compound	space group	case	functional	remark	result	experiment
amorphous Ga-Zn oxide (Ga:Zn = 1:1)	-	O atom (neighbours Ga at 1.82 Å (which has 4 O), Ga at 1.83 Å (4 O), Ga at 2.19 Å (5 O); 2.4 Å from the defect) at interstitial H (charge -1; as H on metal; nearest metals Ga at 1.6 Å, Ga at 2.2 Å, Ga at 3.0 Å, Zn at 3.1 Å and Zn at 3.3 Å)	HSE06 ΔSCF on r2SCAN geometries	not checked against measurements; a learned potential made the glass; usually not the lowest form at this charge; without the cell's charged background, about 0.2 eV higher per unit of positive charge	ΔBE(O 1s) relative to the O mean in the defect-free film -0.20 eV	-
GaP	F-43m	Si on P's site at the intrinsic stacking fault on (111), charge -1	HSE06 on r2SCAN geometries (VASP)	not checked against measurements; uncertain by about 0.005 eV from the potential step across the fault	dopant segregation energy at the site closest to the fault plane, taken from the side of the polar fault with the lower dopant energy, negative values meaning segregation is favored 0.003 eV; dopant segregation energy at the most favorable site near the fault, taken from the side of the polar fault with the lower dopant energy, negative values meaning segregation is favored 0.001 eV	-
O⁻ production by DEA to gas-phase PdOF with PdF as the neutral fragment	-	-	CCSD(T)//ωB97X-D3(BJ)	not checked against measurements	0 K thermochemical threshold energy 1.50 eV	-
InGaZnO4 in the R3m structure with 2.78% F occupancy of the O positions (dopant density 1.4×10²¹ cm⁻³)	-	crystal with Ga and Zn in separate layers, periodic array of neutral dopants, site beside 1 Ga and 3 Zn, at the undoped r2SCAN lattice, site symmetry m, no spin-orbit coupling	HSE06 on r2SCAN geometries	not checked against measurements; another form is close in energy, and other methods may prefer it	band velocity renormalization v/v_undoped at the Fermi surface (corrected for Brillouin-zone folding) 1.02; fraction of spectral weight remaining in the unfolded band at the Fermi surface (FS) 99 %; F character of the band at the Fermi surface 0.6 %; percentage contribution of the replaced atom to the undoped band at the Fermi level 1.2 %	-
cubic RhAl (rhodium aluminide)	Pm-3m	Co replacing Al (Co_Al)	r2SCAN	not checked against measurements	formation energy relative to the most stable Co site in the extreme Rh-rich limit, where a native defect has zero formation energy 0.00 eV; formation energy relative to the most stable Co site in the extreme Al-rich limit, where a native defect has zero formation energy 2.22 eV; relative formation energy of Co (most stable site = 0) at chemical potentials midway between the two limits 0.59 eV	-
L12 VRh3	-	at the r2SCAN equilibrium geometry	r2SCAN + Boltzmann transport with a constant mean free path	this method missed its lab check; the bands' parts of the mean Hall coefficient nearly cancel, so unequal scattering could change even its sign	ordinary Hall effect (OHE) coefficient at 295 K (weak field, negative for electrons) 0.680 ×10⁻¹⁰ m³/C	-
interstitial F in a non-crystalline In-Ga-Zn mixed oxide (In:Ga:Zn = 2:2:1 by moles of metal)	-	site where it relaxes to a fluoride ion in the -1 charge state, F coordinated to two Ga (2.15, 2.25 Å) and one In (2.27 Å), Fermi level at the CBM, referenced to ½F2	DD-PBE0	a learned potential made the glass; not checked against measurements; one site in one model	E_form, charge state -1 -3.25 eV	-
Si(001)-2×1 with all other surface sites capped by H	-	gain peak (mostly the Ge-H stretch of GeH bonded to Ge and two Si) in the infrared difference spectrum (after less before, reacting groups only, field normal to the surface, 20 cm-1 line width) of the step NH3(g) → NH2* + H* (at the two atoms of one dimer (bare Ge and bare Ge)), cell area 2.4 nm²	r2SCAN+rVV10	the product may have lower forms	harmonic normal-mode frequency 2074 1/cm	-
gas-phase reaction SiCl3(NiPr2) → SiCl3(NHiPr) + propene	-	-	transition-state theory on CCSD(T)//PBE0-D3(BJ)	not checked against measurements	log10 of the HPL rate constant k∞ in s⁻¹ at 200 °C -18.0; log10 of the HPL rate constant k∞ in s⁻¹ at 300 °C -12.4; log10 of the HPL rate constant k∞ in s⁻¹ at 400 °C -8.5	-
non-crystalline Ga-Zn oxide of metal composition Ga:Zn = 1:5	-	metal with a share of the trapped electrons at an O vacancy (charge 0)	LAK ΔSCF on r2SCAN geometries	not checked against measurements; a learned potential made the glass	XPS binding-energy shift of Zn 2p from the zinc average in the defect-free film (highest value among 10 sites where the probed atom is Zn) 0.64 eV; intersite spread in the chemical shift of the Zn 2p photoelectron binding energy (1σ, restricted to the 10 sites where that atom is Zn) 0.38 eV; average Zn 2p binding energy shift of the 3 Zn atoms coordinated by 2 O, with respect to the Zn average in the defect-free film 0.63 eV; average Zn 2p binding energy shift of the 7 Zn atoms coordinated by 3 O, with respect to the Zn average in the defect-free film 0.13 eV	-
the gas-phase reaction GaPh3 → GaPh2 + Ph	-	-	a collision-limit estimate on PBE0-D3(BJ)	not checked against measurements	upper bound on log10(k∞/s⁻¹) at 200 °C -18.8; upper bound on log10(k∞/s⁻¹) at 300 °C -11.9; upper bound on log10(k∞/s⁻¹) at 400 °C -7.0	-
hydroxylated m-HfO2(-111) with terminal and bridging OH coverages of 2.3 and 2.3 nm⁻²	-	C atom (bonded to H, 2 C and Co; one of 5 alike) of intact adsorbed CoCp(CO)2, adsorbed at a surface density of 0.76 × 10¹⁴ per cm²	r2SCAN ΔSCF on r2SCAN+rVV10 geometries	not checked against measurements; a bond of the surface opens	initial-state part of the C 1s shift (relative to C bonded to H, 2 C and Co in gaseous CoCp(CO)2) 0.06 eV	-
β-silicon nitride	P63/m	Si vacancy (V_Si), -3 charge state, S = 1/2, symmetry close to Cs	DD-PBE0 on HSE06 geometries	-	sum of N atomic spin populations 0.96 electrons; sum of Si atomic spin populations 0.03 electrons	-
orthorhombic PtSi (platinum silicide)	Pnma	(111) facet, outer planes as cut: Pt/Si/Pt/Si2 at depths of 0.0/0.8/1.1/1.2 Å, axes: 5.7 × 3.6 × 6.0 Å	r2SCAN+rVV10//rev-vdW-DF2	not checked against measurements	work function Φ 5.18 eV	PtSi (Pnma): work function 5.4 eV (approximate mid-value of reported values)
freestanding (111)-oriented ZrO2 thin film 5 cation layers thick, cut from the ferroelectric orthorhombic Pca2_1 phase	-	polar axis [001], H2O-covered surfaces (1 H2O/46 Å² each)	PBEsol on r2SCAN+rVV10 geometries	not checked against measurements	E_rel of the parent crystal (reference: bulk monoclinic P21/c) 52.3 meV per cation	-
gas-phase reaction La(acac)3 + H2O → La(OH)(acac)2 + Hacac	-	acac: acetylacetonato	r2SCAN-D4//PBE0-D3(BJ)	not checked against measurements	enthalpy change of the reaction at 298 K 76.7 kJ mol⁻¹	-
layered hexagonal phase of GaN containing zinc at 4.17% and niobium at 2.08% of the cation sites, constrained to stay flat	-	zero stress, one Ga45Zn2NbN48 special quasirandom structure (SQS)	r2SCAN	the same calculation in HSE06 missed its lab check	calculated band gap E_g (counting any defect levels) 1.81 eV	-
pristine SrO-terminated (001) facet of SrTiO3 in its tetragonal phase	-	etch step *Sr + *OH + HF(g) → *Sr-F + H2O(g) (HF turning OH into H2O, with its F going to Sr; once the site has reacted with 1 HF), 1.21 nm² surface cell	r2SCAN+rVV10	-	ZPE correction to the adsorption energy before reaction 0.03 eV; reaction ZPE change, ΔZPE_rxn (separated products minus separated reactants) -0.02 eV	-
bare Cu(111)	-	Cl atom (bonded to Ta) of intact adsorbed TaCl5, coverage 1.14 per nm²	r2SCAN ΔSCF on r2SCAN+rVV10 geometries	not checked against measurements	initial-state part of the Cl 2p3/2 shift (relative to Cl bonded to Ta in gaseous TaCl5, 2.27 Å from its heavy neighbour, after adding the adsorbate-free surface's work function) -1.10 eV	-
OH⁻-induced B–O cleavage of the anionic cluster [B(OH)2F-OSiH3]⁻ (a borosilicate glass model) in water	-	dissociative route in 1 M etchant with 3 extra explicit solvent waters	ωB97M-V/C-PCM//B3LYP-D4	this method missed its lab check; continuum solvation is poor at so high a charge	Gibbs free energy barrier at 25 °C (largest rise from the reactants or any preceding minimum) 74.0 kJ mol⁻¹; log10 of the Eyring rate constant per bond (s⁻¹) at 25 °C and 1 M etchant -0.2	-
interstitial H in a non-crystalline In-Ga-Zn mixed oxide (In:Ga:Zn = 2:1:2 by moles of metal)	-	E_F at CBM, ½H2 as reference state, 161-atom structure no. 5	HSE06 (relaxed in HSE06)	a learned potential made the glass; not checked against measurements	ΔE_f of the most stable configuration among the sites, q = +1 -1.29 eV; defect formation energy at the lowest-energy site (q = -1, only the hydride counted for q = -1) 0.56 eV	-
clean (110) facet of Mo	-	reaction MoO2Cl2 → MoOCl2* + O* at a full inhibitor layer of aniline (bound by aniline → C6H6N* + ½ H2; 2.6 per nm²), 1.54 nm² supercell	rev-vdW-DF2//r2SCAN+rVV10	not checked against measurements; the inhibitors move aside, over an unknown barrier	E_TS − E(separated reactants) -0.48 eV; shift of the transition-state energy by the inhibitor, inhibited less uninhibited surface, each at its best site 4.17 eV; final-state energy with products adsorbed, relative to reactants at infinite separation -0.64 eV	-
gas-phase ligand-exchange reaction IrCl(CO)3 + AlH3 → IrH(CO)3 + AlH2Cl	-	-	ωB97X-D3(BJ)	-	reaction entropy change ΔS at 298 K and a pressure of 1 bar 20.6 J/(mol K); ZPE contribution to the enthalpy of reaction 4.2 kJ mol⁻¹	-
amorphous InGaZnO_x (In/Ga/Zn molar ratio 1/3/6)	-	O atom (bonded to 1 Ga and 3 Zn at 1.84 to 2.08 Å), pristine, quenched model 1	r2SCAN	such values missed their lab check; a learned potential made the glass	¹⁷O C_Q -1.34 MHz; EFG asymmetry parameter η 0.39	-
4-atom Sn cluster supported on α-cristobalite SiO2(101) with a single-silanol density of 4.9 nm⁻²	-	lowest-energy structure found, unreacted with the surface	rev-vdW-DF2	the same calculation in r2SCAN+rVV10 missed its lab check; the program warned about an electronic state	binding energy per atom relative to free atoms (positive = bound) 2.47 eV	-
gaseous Zr(allyl)Cl3⁻	-	doublet, anion of: (allyl)trichlorozirconium	ωB97X-D3(BJ)	-	Hirshfeld ρ_s per Cl atom 0.04	-
amorphous In-Ga-Zn oxide (In:Ga:Zn = 4:1:1)	-	Ga atom (bonded to 6 O at 1.94 to 2.15 Å), defect-free, quenched sample 4	HSE06 on r2SCAN geometries	such values missed their lab check; a learned potential made the glass	C_Q(⁷¹Ga) 14.3 MHz	-
the aqueous reaction H15FSi10 (SMILES F[SiH]1[SiH]2[SiH2][SiH]3[SiH2][SiH]([SiH2]2)[SiH2][SiH]1[SiH2]3) + H2O → H17FOSi10 (SMILES O[SiH](F)[SiH]1[SiH2][SiH]2[SiH2][SiH2][SiH2][SiH]([SiH2]2)[SiH2]1)	-	undissociated molecules at 1 mol/L in pure water, no explicit solvent	PBE0-D3(BJ)/SMD//B3LYP-D4	checked against only a few measurements	ΔG of reaction (25 °C) -40.2 kJ mol⁻¹	-
NbIr	P4/mmm	r2SCAN structure	HSE06 + Boltzmann transport with a constant mean free path	the same calculation in r2SCAN missed its lab check; the lattice has imaginary phonons at 295 K in one or more functionals	low-field Hall coefficient R_0 for H ∥ a at T = 295 K 0.929 ×10⁻¹⁰ m³/C; ordinary weak-field Hall coefficient at 295 K with the field along the c axis (negative for electron-like carriers) 0.309 ×10⁻¹⁰ m³/C; directional mean of the ordinary Hall coefficient for ω_cτ ≪ 1 at 295 K (R_H < 0 for electrons) 0.722 ×10⁻¹⁰ m³/C	-
CH2C(CH)OH* on Ru(10-15)	-	-	rev-vdW-DF2	-	net Bader charge of the adsorbate -0.57 e; work function change upon adsorption at one adsorbate per 1.35 nm² -0.25 eV; upper end of the adsorbate's harmonic vibrational spectrum 3063 1/cm	-
Ta(110) with one Ta atom 4.6 Å below the surface replaced by Mo	-	-	rev-vdW-DF2	-	Mo height above the topmost atoms of the clean surface -4.60 angstrom; shift of Mo from its lattice site 0.02 angstrom; Mo–Ta nearest-neighbour distance 2.81 angstrom; Bader charge on Mo -0.55 e; largest atomic displacement in the host lattice 0.07 angstrom	-
HfO2:Co (3.12 cat%) in the monoclinic P21/c phase with compensating V_O on 1.56% of sites	-	zero stress, one Hf31CoO63 special quasirandom structure (SQS)	PBEsol	not checked against measurements	calculated band gap E_g (counting any defect levels) 0.92 eV	-